According to BEEF-vdW, Ti8In2N4SeS (space group Imm2) (remark: doubtful: it includes the strain energy of another functional's geometry) has an E_mix (ref. Ti4InN2S and Ti4InN2Se, both P-6m2) of 5.978 meV atom⁻¹.